First-principles data

| Crystal | Case | Method | Remark | Result |
|---|---|---|---|---|
| hydroxylated m-HfO2(-111) with singly coordinated and bridging OH at 2.3 and 2.3 per nm² respectively, after HF adsorption of 1.5 per nm² | 1.31 nm² cell | r2SCAN+rVV10 | - | mean Bader charge (added H bonded to 1 O) 0.63 e; mean H-O bond length (added H bonded to 1 O) 0.999 Å |
| reorganized amorphous Al2O3 surface with fluorine after HF adsorption to a coverage of 1.8 nm⁻² | 1.11 nm² cell | r2SCAN+rVV10 | a rebuilt layer, which a real surface needn't reach; one patch of a glass that a learned potential made | mean Bader charge (added F bonded to 2 Al, with at least one of those over 0.6 Å above it) -0.92 e; mean F-Al bond length (added F bonded to 2 Al, with at least one of those over 0.6 Å above it) 1.867 Å |
| initially bare monoclinic ZrO2(-111), after adsorbing 5.3 HF per nm² | 1.33 nm² cell | r2SCAN+rVV10 | a rebuilt layer, which a real surface needn't reach | mean Bader charge (added F bonded to 2 Zr) -0.77 e; mean F-Zr bond length (added F bonded to 2 Zr) 2.193 Å |
| reconstructed clean β-Si3N4(0001) surface after replacement of 4.0 N atoms per nm² with 3 Cl each | 1.50 nm² cell | r2SCAN+rVV10 | a rebuilt layer, which a real surface needn't reach | mean Bader charge (added Cl bonded to 1 Si) -0.77 e; mean Cl-Si bond length (added Cl bonded to 1 Si) 2.030 Å |
| La2O3 (0001) facet (hexagonal phase, hydroxylated with OH, rearranged) with Br in place of OH at an areal density of 7.5 nm⁻² | 1.20 nm² cell | r2SCAN+rVV10 | a rebuilt layer, which a real surface needn't reach | mean Bader charge (added Br bonded to 3 La) -0.78 e; mean Br-La bond length (added Br bonded to 3 La) 3.267 Å |
| initially bare rutile SnO2(110), after replacing 7.0 O per nm² by 2 Cl each | 1.29 nm² cell | r2SCAN+rVV10 | a rebuilt layer, which a real surface needn't reach; sensitive to the slab's thickness | mean Bader charge (added Cl bonded to 1 Sn) -0.54 e; mean Cl-Sn bond length (added Cl bonded to 1 Sn) 2.333 Å |
| initially clean wurtzite ZnO(10-10) surface after adsorption of 3.0 HBr molecules per nm² | 1.34 nm² cell | r2SCAN+rVV10 | - | mean Bader charge (added H bonded to 1 O) 0.59 e; mean H-O bond length (added H bonded to 1 O) 0.969 Å |
| Ru(0001), with a quarter layer of O in hcp hollows (2×2), after adsorbing 23.8 F per nm² | 1.01 nm² cell | r2SCAN+rVV10 | a rebuilt layer, which a real surface needn't reach | mean Bader charge (added F bonded to 2 Ru, with at least one of those over 0.6 Å above it) -0.63 e; mean F-Ru bond length (added F bonded to 2 Ru, with at least one of those over 0.6 Å above it) 2.026 Å |
| initially bare NiAl(110), after adsorbing 8.7 F per nm² | 0.92 nm² cell | r2SCAN+rVV10 | a rebuilt layer, which a real surface needn't reach | mean Bader charge (added F bonded to 2 Al) -0.95 e; mean F-Al bond length (added F bonded to 2 Al) 1.838 Å |
| initially unpassivated TiN(100) with chlorine adsorbed to an areal density of 11.2 atoms/nm² | 0.71 nm² cell | r2SCAN+rVV10 | a rebuilt layer, which a real surface needn't reach | mean Bader charge (added Cl bonded to 2 Ti) -0.57 e; mean Cl-Ti bond length (added Cl bonded to 2 Ti) 2.368 Å |
| initially bare bixbyite In2O3(111), after replacing 6.8 O per nm² by S | 1.78 nm² cell | r2SCAN+rVV10 | - | mean Bader charge (added S bonded to 3 In) -0.88 e; mean S-In bond length (added S bonded to 3 In) 2.492 Å |
| initially bare NiSi(010), in the setting Pnma, whose b is the shortest axis, after adsorbing 21.3 H per nm² | 1.13 nm² cell | r2SCAN+rVV10 | a rebuilt layer, which a real surface needn't reach; the starting surface has a lower form | mean Bader charge (added H bonded to 1 Si) -0.67 e; mean H-Si bond length (added H bonded to 1 Si) 1.485 Å |
| 4H-SiC(0001), with one H on each top Si atom, after adsorbing 3.1 HCl per nm² | 0.98 nm² cell | r2SCAN+rVV10 | a rebuilt layer, which a real surface needn't reach; on the hexagonally stacked one of this polytype's two terraces | mean Bader charge (added H bonded to 1 Si) -0.70 e; mean H-Si bond length (added H bonded to 1 Si) 1.473 Å |
| initially adsorbate-free anatase TiO2(101) with 7.8 × 10¹⁴ O atoms/cm² replaced, 2 Cl for each O | 1.16 nm² cell | r2SCAN+rVV10 | a rebuilt layer, which a real surface needn't reach | mean Bader charge (added Cl bonded to 1 Ti) -0.47 e; mean Cl-Ti bond length (added Cl bonded to 1 Ti) 2.190 Å |
| Si(100)-(2×1), with one H on each dimer atom, after adsorbing 0.8 HF per nm² | 1.18 nm² cell | r2SCAN+rVV10 | a rebuilt layer, which a real surface needn't reach | mean Bader charge (added H bonded to 1 Si) -0.67 e; mean H-Si bond length (added H bonded to 1 Si) 1.493 Å |
| S-covered Al(111) at a coverage of 14.5 S atoms/nm², starting from the clean surface | 0.83 nm² cell | r2SCAN+rVV10 | a rebuilt layer, which a real surface needn't reach | mean Bader charge (added S bonded to 3 Al) -1.59 e; mean S-Al bond length (added S bonded to 3 Al) 2.344 Å |